tetragonal YSc$_3$Pd$_4$ (P4/mmm, no. 123) by r2SCAN -> reflectivity at 450 nm 26 %, reflectivity at 550 nm 43 %, reflectivity at 633 nm 60 %, reflectivity at 650 nm 62 %
AgAu5Zn8 (I-4) by r2SCAN -> reflectivity at 450 nm 77 %, reflectivity at 550 nm 75 %, reflectivity at 633 nm 74 %, reflectivity at 650 nm 75 %